wurtzite AlN, N_Al, charge +3, spin 1/2, about Cs symmetry, nucleus: Al with 4 N at 1.87 to 1.91 Å, 1.91 Å from the atom with the most spin
functional: r²SCAN on HSE06 geometries
remark: the isotropic part lacks core polarization
isotropic component of the aluminum-27 hyperfine interaction: -26.1 MHz
b(²⁷Al) = (A_∥ − A_iso)/2: 1.29 MHz

corundum (Al2O3), Fe_i, charge +1, spin 3/2, about Ci symmetry, nucleus: Al with 6 O at 1.83 to 2.03 Å, 2.82 Å from the atom with the most spin, mean of 2 alike
functional: r²SCAN on HSE06 geometries
remark: the isotropic part lacks core polarization
isotropic component of the aluminum-27 hyperfine interaction: 0.28 MHz
b(²⁷Al) = (A_∥ − A_iso)/2: 0.81 MHz